First-principles data

r2SCAN+rVV10 run on ZrNbS4 (P-3m1) finished: volume = 21.2 Å³ per atom
r2SCAN run on intermetallic ZrTi₂ (C2/m, No. 12) finished: formation energy = 0.06 eV per atom
r2SCAN+rVV10 run on Rb₂Sn₂O₃ (rubidium tin oxide) (I2₁3, No. 199) finished: shear modulus = 17 GPa, Young's modulus = 43 GPa
TASK run on orthorhombic MgSiN2 (Pna21) finished: calculated excess of the least direct gap over the band gap in TASK = 0.40 eV